Computed values

rev-vdW-DF2 run on Si(111), with one OH on each top Si atom, ordered monolayer of the aminosilane C22H49NSi (O-H* + R-SiMe2(NMe2) → O-SiMe2R* + HNMe2, R = octadecyl), surface density 2.61 molecules per nm², 1 in each cell (remark: this kind of calculation missed its lab check; such tilts were far too large) finished: angle between the chain axis and the surface normal = 62 °
harmonic transition-state theory on r2SCAN+rVV10//rev-vdW-DF2 run on elementary step *BOC(CH3)(CHC(CH3)(O)) → *acac + *B over Mo(111), acac: acetylacetonate (remark: the same calculation in rev-vdW-DF2 missed its lab check on barriers) finished: log10(k_f/s⁻¹) at 200 °C = 3.3, log10(k_f/s⁻¹) at 300 °C = 5.0, log10(k_f/s⁻¹) at 400 °C = 6.1, log10(k_rev/s⁻¹) at 300 °C, per site at unit coverages = 2.2
LDA run on antipolar orthorhombic (Pbca) HfO2 with Ca on 3.12% of the cation sites and Mo on 3.12% of the cation sites, stress-free, one quasi-random Hf30CaMoO64 cell (remark: not checked against measurements) finished: shortest pseudocubic lattice parameter = 4.952 Å, intermediate pseudocubic lattice parameter = 5.006 Å, longest pseudocubic lattice parameter = 5.177 Å
HSE06 run on ordered ZnSe0.25S0.75 (space group P-43m, #215), Bi-for-Se substitution, atomically ordered alloy (remark: not checked against measurements) finished: ZPL (h⁺ capture at q = -1) = 1.53 eV, reorganization energy for hole capture by the q = -1 defect = 0.45 eV, mean phonon energy ħω for hole capture at q = -1 = 27 meV, lower bound on the Huang–Rhys factor S for hole capture in charge state -1 = 16.5, classical barrier for nonradiative hole capture in charge state -1 = 0.64 eV, vertical emission energy for radiative hole capture by the -1 state = 1.07 eV
HSE06 run on 2H-MoSe2 (space group P63/mmc, #194), vanadium-for-Mo substitution (remark: not converged with the cell's size; this method missed its lab check on levels) finished: zero-phonon line (ZPL) for electron capture at q = 0 = 1.16 eV, Franck-Condon shift d_FC for capture of an electron by a center of charge 0 = 0.01 eV, emission peak energy for radiative electron capture in charge state 0 = 1.15 eV, luminescence band width at room temperature for capture of an electron by the defect with charge 0 = 0.05 eV
G0W0@ωB97X-D3(BJ)//ωB97X-D3(BJ) run on gaseous InH(OH)2, name: hydridodihydroxoindium (remark: not checked against measurements) finished: binding energy of occupied level 8, counted from the highest, with levels of like energy grouped = 25.3 eV, binding energy of occupied level 9, counted from the highest, with levels of like energy grouped = 30.0 eV
CCSD(T)//ωB97X-D3(BJ) run on the gas-phase protolysis MoO2(NH2)Cl + NH3 → MoO2(NH2)2 + HCl (remark: the same calculation in ωB97M-V missed its lab check on transition metals' reaction enthalpies) finished: ΔH_r(T = 298 K) = 63.0 kJ/mol
r2SCAN+rVV10 run on amorphous As2Se3 network, reaction As-As + H2 → As-H + H-As of one molecule with one As-As bond, at one 2.54 Å bond picked for a low transition state, with the attacked As bonded to 2 Se and 1 As, and the leaving As to 2 Se and 1 As at angles of 84° and 99° to the bond, in the product (remark: a learned potential made the glass) finished: net atomic charge on the attacked As (Bader) = 0.60 e, net Bader charge on the departing As = 0.59 e, Bader charge of the molecule's attacking hydrogen = -0.23 e, QTAIM charge of the transferred H atom = -0.25 e
r2SCAN+rVV10 run on isolated slab with 4 metal-atom layers built from bulk ferroelectric Pca21 Hf0.5Zr0.5O2 in the (010) orientation, polarization along the c axis, alternating Hf/Zr layers, bare surfaces (remark: not checked against measurements; it may have no barrier to the lower form; only metastable) finished: surface energy γ (mean of both faces) = 2.2 J/m², ΔE vs. bulk monoclinic (P21/c) = 943.2 meV per cation, energy relative to the most stable structure found for this film = 140 meV per cation, magnitude of the vacuum potential step across the slab = 0.00 eV
ωB97M-V/C-PCM//B3LYP-D4 run on F⁻ attack, with NH4⁺, on the Si-Si bond of SiHF-Si in water, at an edge site of a ten-atom Si cluster capped with H that models a Si(100) surface, explicit solvation by 3 extra waters, 1 molar etchant in preassociated form, associative channel (remark: this method missed its lab check) finished: relative Gibbs energy of the pre-reactive complex (25 °C, separated reactants as zero) = 14.3 kJ/mol, relative Gibbs energy of intermediate 1 (adduct, 25 °C, separated reactants = 0) = 7.0 kJ/mol, free energy of intermediate 2, with the bond cleaved and a new group on the centre, relative to the isolated reactants at 25 °C = 51.8 kJ/mol, G_rel of intermediate 3 (bond cleaved, new substituent on the central atom, 25 °C, zero at isolated reactants) = 49.4 kJ/mol, ΔG_TS4 relative to the sum of the isolated reactants (H transfer, T = 25 °C) = 54.8 kJ/mol, free energy of the product complex with respect to the isolated reactants at 25 °C = -80.7 kJ/mol
vdW-DF2 run on C2H4 on W(110) with one threefold-hollow O per two surface W atoms in a (2×1) arrangement, associative (non-dissociative) adsorption at 0.88 nm⁻² (remark: not checked against measurements) finished: adsorption energy, defined as E(adsorbate/surface) − E(surface) − E(free adsorbate) = -0.36 eV
rev-vdW-DF2 run on C2H5 overlayer on RuAl(110) with both Al and Ru exposed, simulation cell of 1.01 nm² in the surface plane (remark: a forced packing, past saturation) finished: WF at 9.9 per nm² = 3.25 eV, Δq_Bader per adsorbate (mean, negative for electron gain) at 9.9 nm⁻² = -0.38 e
r2SCAN ΔSCF run on amorphous Ga-Zn oxide (Ga:Zn = 1:2), Zn atom (with a share of the trapped electrons; neighbours O at 1.89, 2.03 and 2.28 Å; nearest metal Zn at 2.47 Å; 3.88 Å from the defect) at interstitial H (charge -1; as a hydroxyl; nearest metals Zn at 2.4 Å, Zn at 2.4 Å, Zn at 2.7 Å, Zn at 2.9 Å and Ga at 3.3 Å) (remark: not checked against measurements; a learned potential made the glass; metals trap two of the electrons, and in HSE06 such forms are almost never as stable as charge +1; includes a lasting rearrangement of the glass; without the cell's charged background, about 0.2 eV higher per unit of positive charge) finished: Zn 2p binding energy relative to the average for zinc in the defect-free film = 0.09 eV
binary-encounter-Bethe (BEB) theory on Hartree-Fock orbitals with an ωB97M-V threshold run on gaseous Co(acac)(C2H4), name: (acetylacetonato)(ethylene)cobalt (remark: not checked against measurements) finished: electron-impact ionisation rate coefficient for Maxwellian electrons at kT = 2 eV = 6.7e-16 m³/s, electron-impact ionisation rate coefficient for Maxwellian electrons at kT = 3 eV = 4.3e-15 m³/s, electron-impact ionisation rate coefficient for Maxwellian electrons at kT = 5 eV = 2.5e-14 m³/s, electron-impact ionisation rate coefficient for Maxwellian electrons at kT = 10 eV = 1.3e-13 m³/s
HSE06 run on N vacancy near the SiO2/GaN interface, polar faces of GaN, depth 3.2 Å in GaN, interface 2 = N-polar (000-1) GaN meeting SiO2, 4 Ga nearest neighbours (remark: one site in one model; this method missed its lab check; includes rebonding) finished: mass-weighted atomic displacement on charge capture or emission, ΔQ (+1/-1) = 9.2 amu^½ Å
r2SCAN run on SrF2 (strontium fluoride) (space group Fm-3m, #225), cubic fluorite phase, [100] tensile loading, zero lateral and shear stresses (remark: past the first instability in r2SCAN) finished: transverse strain ε_[010] under an applied tensile strain of 17.5% = -3.5 %, transverse strain ε_[010] under an applied tensile strain of 20% = -3.8 %, transverse strain ε_[010] under an applied tensile strain of 22.5% = -4.0 %, transverse strain ε_[010] under an applied tensile strain of 25% = -4.0 %, transverse strain ε_[010] under an applied tensile strain of 27.5% = -4.1 %, transverse strain ε_[010] under an applied tensile strain of 30% = -4.1 %
B2GP-PLYP-D3(BJ)//ωB97X-D3(BJ) run on gas-phase dissociation Ti(OMe)4(AsH3) → Ti(OMe)4 + AsH3 (remark: not checked against measurements) finished: energy required to break the bond at T = 0 K = 0.16 eV
r2SCAN run on Nb2N (niobium nitride) (space group P-31m, #162), O bound to the Nb vacancy (remark: not checked against measurements) finished: log₁₀ c_v for 50% O trapping at 100 °C (c_v in vacancies per host atom) = -16.8, log₁₀ c_v for 50% O trapping at 400 °C (c_v in vacancies per host atom) = -9.7, log₁₀ c_v for 50% O trapping at 800 °C (c_v in vacancies per host atom) = -6.4
harmonic transition-state theory on optB88-vdW//rev-vdW-DF2 run on NiHCl_ads → NiCl_ads + H_ads on aluminum-terminated NiAl(100) (remark: the same calculation in rev-vdW-DF2 missed its lab check on barriers) finished: log10(k_f/s⁻¹) at 200 °C = 7.3, log10(k_f/s⁻¹) at 300 °C = 8.4, log10(k_f/s⁻¹) at 400 °C = 9.2, log10(k_rev/s⁻¹) at 300 °C, per site at unit coverages = 9.1
HSE06 on r2SCAN geometries run on GaAs (space group F-43m), ordered alloy with Cd on 1 of 8 Ga sites, neutral Ga7CdAs8 cell of symmetry F-43m, in shear on (111) along [11-2], other stresses relaxed (remark: on a coarse k-mesh that may miss the band edges) finished: energy gap E_g at the strain where the r2SCAN stress is largest (top of the filled states to bottom of the empty states, vanishing if the solute adds free electrons or holes) = 0.00 eV
r2SCAN-D4//ωB97X-D3(BJ) run on the reactant complex of the gas-phase abstraction Rh(EtCp)(CO)2 + O → Rh(cyclo[C(CH2CH2)CHCHCHCH])(CO)2 + OH, triplet (remark: not checked against measurements) finished: enthalpy minus the summed enthalpies of the isolated reactants, all at 298 K = -83.3 kJ/mol
ωB97M(2) with measured sublimation enthalpies and rev-vdW-DF2's formation energy of the solid run on reaction Cu(hfac)2(g) + 2 Al(C2H5)3(g) → CuAl2(s) + 3/2 CF3CHCHC(CF3)O(g) + 6 C2H4(g) + 5/2 CO(g) + H2(g) + 3 HF(g), hfac: hexafluoroacetylacetonate (remark: the same calculation in ωB97M-V missed its lab check) finished: enthalpy change of the reaction at 298 K = 4.06 eV
r2SCAN+rVV10//rev-vdW-DF2 run on Al(CH3)2Cl on Al-precovered (17.1 nm⁻²), Al-terminated Al3Ti(110), simulation cell of 1.4 nm² in the surface plane (remark: the same calculation in rev-vdW-DF2 missed its lab check on clean surfaces; an adsorbate has partly split; an adsorbed state may be short-lived) finished: shift in adsorption energy vs. the clean surface (positive if weaker) = 0.20 eV
HISS run on O_i near the SiO2/Si-strained Si0.75Ge0.25(001) interface, 0.1 Å deep in Si0.75Ge0.25 from interface 1, bonded to 2 Si in the 0 charge state and to 2 Si in the -2 state (remark: one site in one model; shallow levels aren't counted) finished: stable charge state across the Si0.75Ge0.25 band gap = 0.00 e
r2SCAN run on Au atom inserted into amorphous HfO2, +1 charge state, average over supercells (remark: not checked against measurements; a learned potential made the glass; may be too low, as a lower state was found; a lower path may be missing) finished: barrier to diffuse 10 Å from its lowest-energy site = 3.12 eV
RPBE//rev-vdW-DF2 run on surface reaction Mo(PF3)5(ads) → Mo(PF3)4(ads) + PF3(ads) on Mo/N-terminated β-Mo2N(001) (remark: the path may rise further; a lower path, on which other bonds change too, may exist; only an estimate, as no saddle converged) finished: E_TS − E_IS, with the adsorbed reactant as initial state = 0.88 eV
PBEsol ΔSCF on HSE06 geometries run on SiO2 on Si(001) under 1.5% in-plane biaxial tension, Si atom (bonded to 3 Si at 2.36 to 2.40 Å; 2.1 Å from the defect's centre; 3.4 Å into the Si from the interface) at a Si vacancy (charge 0; 2.1 Å into the Si from the interface) in a stack (remark: atoms' shifts narrowly missed their lab check; one small model of the interface; atoms move off their sites; the frozen core made Si's shifts 12% too large in test molecules) finished: Si 2p core-level shift relative to the mean binding energy inside defect-free Si = -0.35 eV, ΔE_init(Si 2p) relative to the mean binding energy inside the defect-free Si = -0.29 eV, screening contribution to the Si 2p binding-energy shift with respect to the average inside the silicon without the defect = -0.06 eV
DLPNO-CCSD(T)/CBS//B3LYP-D4 plus ωB97M-V/SMD solvation run on the aqueous cleavage of the Si-N bond of Si(NH2)3-NH2 (a cluster model of silicon nitride) by NH3, 3 further explicit waters, etchant at 1 mol/L, associative path (remark: this method missed its lab check) finished: relative Gibbs energy of the pre-reactive complex (25 °C, separated reactants as zero) = 21.6 kJ/mol, relative Gibbs energy of TS1 (Si-N formation, 25 °C, separated reactants taken as zero) = 62.9 kJ/mol, relative Gibbs energy of intermediate 1 (adduct, 25 °C, separated reactants = 0) = 59.9 kJ/mol, free energy of the hydrogen-transfer transition state TS2 with respect to the isolated reactants at 25 °C = 73.4 kJ/mol, ΔG(IM2) relative to isolated reactants (adduct, T = 25 °C) = 66.1 kJ/mol, G(TS3, H transfer) − G(isolated reactants) at 25 °C = 76.3 kJ/mol
HSE06 run on polar orthorhombic (Pca21) ZrO2 with Si on 3.12% of the cation sites and Ce on 3.12% of the cation sites, fully relaxed, one Zr30SiCeO64 special quasirandom structure (SQS), single-domain, x_1 along the long axis and x_3 along P, with P referenced to fluorite (remark: not checked against measurements) finished: thin-film piezoelectric coefficient d33,f along c, substrate-clamped = -4.24 pm/V
ωB97M-V//ωB97X-D3(BJ) run on the gas-phase abstraction Sc(Me-amd)3 + OH → Sc(CH3NC(CH3)NCH2)(Me-amd)2 + H2O, Me-amd: N,N'-dimethylacetamidinate (remark: this method missed its lab check on transition metals' reaction enthalpies) finished: ΔH_r(T = 298 K) = -132.8 kJ/mol, molar Gibbs energy change on reaction at 100 °C and a pressure of 1 bar = -137.0 kJ/mol, molar Gibbs energy change on reaction at 200 °C and a pressure of 1 bar = -138.7 kJ/mol, molar Gibbs energy change on reaction at 300 °C and a pressure of 1 bar = -140.6 kJ/mol, molar Gibbs energy change on reaction at 400 °C and a pressure of 1 bar = -142.6 kJ/mol
r2SCAN run on 4H-CSi (space group P63mc, #186), B–vacancy defect pair (B_C–Vac_Si), on the hexagonal C and hexagonal Si sites, net moment 0 μB at charge +1 and 1 μB at charge 0 (remark: one charge is never the lowest (negative U); the same atoms are lower as another defect; the spin is unsure; it has rearranged away from the named sites; the carrier changes its orbital on the way; such barriers missed their lab check, and real ones can be far lower) finished: Marcus activation energy for electron capture by the defect in charge state +1 = 0.03 eV, classical barrier for hole capture at charge state 0 (configuration-coordinate diagram) = 1.16 eV, activation barrier for capture of a hole at charge 0, Marcus model = 0.81 eV
transition-state theory on HSE06-D3(BJ)//r2SCAN+rVV10 run on otherwise uncovered (110) surface of GaSb, reaction AsH2* → AsH* + H* (decomposition of an adsorbed fragment; the group's H moves to a surface Sb atom that is three or more bonds from its site, and its As atom bonds to a surface Ga atom that is two bonds from its site) at two bonded surface atoms (Ga-AsH2 and Sb-H), 1.58 nm² slab cell (remark: r2SCAN+rVV10 missed its lab check on barriers; the surface rearranged as it relaxed) finished: common logarithm of the reaction rate constant over the barrier (s⁻¹) at T = 400 °C = 0.5, common logarithm of the reaction rate constant over the barrier (s⁻¹) at T = 550 °C = 2.6, common logarithm of the reaction rate constant over the barrier (s⁻¹) at T = 700 °C = 4.1